Formula & Symmetry & Method & Result \\
\hline
rhombohedral Sr$_{3}$CaMnO$_{6}$ & R-3c, #167 & r²SCAN+U & ab-plane hole mass 16 m_e; hole effective mass along [001] 12 m_e \\
monoclinic Rb$_{3}$Tl$_{3}$CrBr$_{8}$ & C2/m, #12 & r²SCAN+U+rVV10 & effective mass of holes at 4° to the a-axis 7.0 m_e; hole effective mass along b 19 m_e; m$_{h}$ at 4° to the (001) plane normal 49 m_e \\
triclinic La$_{2}$CoRuO$_{8}$ & P-1, #2 & r²SCAN+U & m$_{h}$* at 8° from [101] 2.2 m_e; m$_{h}$ at 26° to the (100) plane normal 3.1 m_e; effective mass of holes at 19° to the b-axis 7.5 m_e \\
trigonal MnPdPtO$_{6}$ & P-31c, #163 & r2SCAN & ab-plane hole mass 4.0 m_e; hole effective mass along [001] 3.3 m_e \\
orthorhombic Li$_{5}$CrI$_{8}$ & Cmmm, #65 & r²SCAN+U+rVV10 & hole effective mass along b 1.3 m_e; hole eff. mass (a direction) 1.4 m_e; hole effective mass along [001] 2.3 m_e \\
Ag2PbGeF8 & P2/m & r2SCAN & hole effective mass along b 4.7 m_e; hole effective mass at 4° from the c axis 14 m_e \\
orthorhombic GaSnF$_{5}$ & Immm, #71 & r2SCAN & hole eff. mass (a direction) 0.95 m_e; hole effective mass along [001] 3.2 m_e; hole effective mass along b 12 m_e \\
monoclinic Li$_{4}$FeNbO$_{6}$ & C2, #5 & r²SCAN+U & hole effective mass along b 4.0 m_e; m$_{h}$* at 11° from [101] 4.0 m_e; m$_{h}$* at 11° from [10−1] 6.4 m_e \\